First-principles data

We ran LDA on a 2D sheet of MoVSe2Te2 (Pm, no. 6) (1 layer) (remark: doubtful) and found that its E_vac − E_F is 5.61 eV.